When Ti7Sn16SiO32 (I222) is calculated with r2SCANh, the magnetic moment per atom is 0.00 μB per atom.
When ScTeSe4 (C2/m) is calculated with r2SCAN+rVV10, the exfoliation energy is 19.7 meV Å⁻² and the exfoliation energy E_exf (dispersion term omitted) is 5.81 meV Å⁻².